According to HSE06 (relaxed in HSE06) + transition-state theory with r2SCAN prefactors, interstitial H in amorphous In-Ga-Zn oxide (In:Ga:Zn = 4:2:3) (168-atom sample no. 3) (remark: a learned potential made the glass; the activation energy is too high, to judge by measurements; corrected for the glass's own relaxation) has a log10 D0 (cm²/s), q = +1, 100–400 °C of -0.9.

At the HSE level, the Hf-vacancy pair (Hf_Ga–v_Ga) in cubic gallium phosphide (at the global minimum of its migration energy profile) (remark: a rival form or path lies close; not checked against measurements) shows a lowest eigenvalue of the elastic dipole tensor in charge state -2, with the Fermi level at the VBM (positive for lattice expansion) of -7.7 eV, an elastic dipole P_mid (intermediate eigenvalue, positive for outward expansion of the crystal), charge -2, EF = VBM of -3.1 eV and a largest principal value of the elastic dipole tensor in charge state -2 with the Fermi level at the VBM (positive for lattice expansion) of 0.0 eV.

According to HSE, the Al-Ta pair (Al_Zr–Ta_Zr) in baddeleyite (zirconium dioxide) (charge -1, spin 1/2, about C1 symmetry, nucleus: Zr with 7 O at 2.06 to 2.34 Å, 3.24 Å from the atom with the most spin) (remark: not checked against measurements) has a ⁹¹Zr quadrupole coupling constant CQ of 24.1 MHz and a quadrupole asymmetry parameter of 0.57.

At the DFT-LDA level, an antiparallel bilayer of CdI2-structured ZnI2 translating from AbC AcB to AbC BaC stacking (stacking listed bottom to top, anions in uppercase) (remark: the same calculation in r2SCAN+rVV10 missed its lab check) shows a shear domain wall thickness in the FK model of 3.11 nm.